Computed values

crystal & method & remark & result \\
\hline
HCHO on Al/Ir-terminated IrAl(110) & rev-vdW-DF2 & - & zero-point energy change on adsorption 0.1 eV; net Bader charge on the adsorbate -0.86 e; work function change on adsorption (one adsorbate per 1.02 nm²) -0.16 eV; highest harmonic wavenumber of the adsorbate 2990 cm-1 \\
dissociation of gas-phase SbO2Br⁺ into SbOBr⁺ and O & ωB97M-V//ωB97X-D3(BJ) & not checked against measurements; unsure, as CCSD(T) disagrees & dissociation energy at 0 K 1.17 eV \\